Simulation summary

r2SCAN+rVV10 gives the reaction Si-N + HBr → Si-Br + H-N of one molecule with one Si-N bond in amorphous SiOCN network in which 11% of the atoms are hydrogen (simulation cell Si40O40N18C10H14) (one 1.75 Å Si–N bond selected for low transition-state and low product energies, attacked Si with 2 O and 2 N neighbours, leaving N with 3 Si neighbours at 125° and 126° to the bond) (remark: not checked against measurements; the glass is a bond-switching model) an initial-state energy (molecule next to the bond) referenced to the free gas and the bare glass of -0.59 eV.
PBEsol ΔSCF on r2SCAN geometries predicts that the (Ga_Ge + N_Ge) complex in Ge (at the measured lattice, charge 0, atom: Ga with 1 N at 2.18 Å and 3 Ge at 2.48 to 2.49 Å, part of the defect) (remark: such values missed their lab check, which had only other elements; one k-point can split like atoms by about 0.3 eV; less sure, as charge may have moved towards the hole) has a Ga 2p core-level shift with respect to Ga_Ge in the -1 charge state of 0.70 eV.
HISS predicts that amorphous indium tungsten oxide (In:W = 5:1 in atomic ratio) with interstitial hydrogen (number of atoms: 165, sample index: 3) (remark: a learned potential made the glass; the activation energy is too high, to judge by measurements on In-Ga-Zn oxides) has a macroscopic migration barrier, highest saddle on the easiest long-range path minus deepest-site energy, q = +1 of 1.39 eV.
r²SCAN predicts that an O atom (bonded to 1 In and 2 Ga; 2.46 Å from the defect) at an O vacancy (charge 0; the missing O was bonded to 2 Ga and 1 Zn; nearest metals Zn at 1.6 Å, Ga at 1.7 Å, Ga at 2.3 Å, Ga at 2.8 Å and Zn at 3.7 Å) in amorphous In-Ga-Zn oxide (In:Ga:Zn = 1:2:1) (remark: such values missed their lab check; a learned potential made the glass) has a NQCC C_Q for ¹⁷O of 5.16 MHz and an electric field gradient asymmetry parameter of 0.41.
r2SCAN on r2SCAN+rVV10 geometries predicts that a surface Ga atom (bonded to 2 As, and to 2 F of the adsorbate; 0.2 Å below the adsorbate-free surface's top heavy atom) beside reacted ClF3 (split into Cl (on As and In), F (on Ga), F (on In) and F (on Ga and In)) on clean (110)-oriented In0.5Ga0.5As surface (surface coverage 0.69 nm⁻²) (remark: the alloy is an ordered stand-in; other products may be lower) has a ground-state Bader charge of Ga of 1.26 e and a final-state Bader charge of Ga, including the core-hole charge of 1.33 e.
HSE06 on r2SCAN geometries predicts that an O atom (bonded to 1 In, 1 Ga and 1 Zn; 3.29 Å from the defect) at an O vacancy (charge 0; the missing O was bonded to 3 Zn; nearest metals Zn at 1.6 Å, Zn at 1.7 Å, Zn at 2.1 Å, Zn at 3.0 Å and Zn at 3.0 Å) in a-In–Ga–Zn–O with cation ratio In:Ga:Zn = 1:1:4 (remark: such values missed their lab check; a learned potential made the glass) has a NQCC C_Q for ¹⁷O of 4.88 MHz.
ωB97M-V/C-PCM//B3LYP-D4 predicts that the aqueous cleavage of the W-N bond of WO2(OH)-NHWO2OH (a cluster model of the oxidised surface of a nitride of W) by water (3 further explicit waters, in pure water, hydrolysis) (remark: this method missed its lab check; the change with temperature is unreliable; the metal has fewer neighbors than in many solids, so may react far more easily than its film; the metal may hold too few waters; ωB97M-V's barriers on metals are below measured ones; forms with a further bridge, which can be much lower, were left out) has a log₁₀(k_TST/s⁻¹) per bond (pure H₂O, 80 °C) of 8.0 and a log₁₀(k_TST/s⁻¹) per bond (pure H₂O, 160 °C) of 8.9.
r²SCAN predicts that Ge:Cd (Fd-3m, [Cd] = 3.4×10²⁰ cm⁻³, 0.781% of Ge sites) (periodically doped with neutral impurities, r2SCAN cell parameters from before doping, excluding SOC, CB edge read at the L point) (remark: not checked against measurements) has a Γ-valley energy relative to the conduction band minimum in the undoped host of -0.062 eV, a shift of the Γ-point conduction band valley relative to E_C after doping of 0.001 eV, a height of the valley at 0.81 of the Γ-to-X distance above the bottom of the conduction band in the pure host of 0.346 eV and a shift in CB valley position relative to E_C after doping, at 0.81 of the distance from the zone center to X of 0.000 eV.
optB88-vdW//rev-vdW-DF2 gives the reaction Si(CH3)(N(C(CH3)(NCH(CH3)2))(CH(CH3)2))* → SiN(C(CH3)(NCH(CH3)2))(CH(CH3)2)* + CH3* on Co(0001) (remark: not checked against measurements) a reaction energy E_rxn, non-interacting separate adsorbates of 0.30 eV.
RPBE on r2SCAN+rVV10 geometries predicts that a wurtzite Al0.67Sc0.33N(0001) thin-film capacitor with its top and bottom Mo(110) electrodes shorted together (8 cation planes thick, ordered alloy with zigzag chains of the rarer cation, bcc Mo strained to fit the film, single domain, with Si in place of all the outermost cations at its top interface, polarized toward the top interface) (remark: the same calculation in HSE06 missed its lab check) has a conduction-band offset from the electrode Fermi level (P away from the interface) of 0.89 eV, a Schottky barrier for electrons Φ_Bn (P toward the contact) of 1.83 eV, an E_F − E_V at the interface that the polarisation points away from of 2.14 eV and a p-type Schottky barrier with polarisation pointing towards the interface of 1.21 eV.
r²SCAN gives an O atom (bonded to 2 In and 2 Zn; 3.13 Å from the defect) at an O vacancy with one H 2.7 Å away (charge -1; as H on metal; the missing O was bonded to 2 In and 2 Zn; the metals nearest to the vacant site are In at 1.7 Å, Zn at 1.9 Å, In at 2.0 Å, Zn at 2.7 Å and Ga at 3.6 Å) in a-In–Ga–Zn–O with cation ratio In:Ga:Zn = 5:1:6 (remark: such values missed their lab check; a learned potential made the glass; it may ionize in a larger cell; metals trap two of the electrons, and in HSE06 such forms are almost never as stable as charge +1) a NQCC C_Q for ¹⁷O of 1.96 MHz and an electric field gradient asymmetry parameter of 0.67.
r²SCAN gives Ta on Hf's site next to a vacancy of O in HfZrO4 [Pc] (polar orthorhombic phase, Hf and Zr in alternate (001) planes, charge -3, on the O site with 2 Zr at 2.04 to 2.16 Å and 1 Hf at 2.13 Å, atom: O with 1 Ta at 2.07 Å, 1 Zr at 2.08 Å and 1 Hf at 2.11 Å, 2.1 Å from the defect) a ground-state Bader charge of O of -1.31 e and an O Bader charge variation ΔQ with respect to the perfect lattice of 0.01 e.